Calculated properties

Compound, Space group, Theory, ΔHf [eV/atom]
Y₂Se₂Te, I4̄m2, PET-MAD-S 1.6+D3(BJ) (machine-learned potential), -1.79
GaIn₃N₄, P3m1, optB88-vdW, -0.25